HSE06 on r2SCAN+rVV10 geometries run on α-In2Se3-like monolayer Ga2S3, biaxial strain: +1%, starting geometry for relaxation: polar, metal coordination: 4 (bottom), 6 (top) (remark: not checked against measurements) finished: out-of-plane 2D polarization (positive upward) = -14.45 pC/m, electrostatic potential step (vacuum above minus below) = -1.632 V
HSE06 on r2SCAN+rVV10 geometries run on α-In2Se3-like monolayer Ga2Se3, biaxial strain: +4%, starting geometry for relaxation: polar, metal coordination: 4 (bottom), 6 (top) (remark: not checked against measurements; another form is lower than the polar one) finished: out-of-plane 2D polarization (positive upward) = -10.64 pC/m, electrostatic potential step (vacuum above minus below) = -1.202 V
HSE06 on r2SCAN+rVV10 geometries run on α-In2Se3-like monolayer In2S3, biaxial strain: -1%, starting geometry for relaxation: polar, metal coordination: 4 (bottom), 6 (top) (remark: not checked against measurements; another form is lower than the polar one) finished: out-of-plane 2D polarization (positive upward) = -15.15 pC/m, electrostatic potential step (vacuum above minus below) = -1.711 V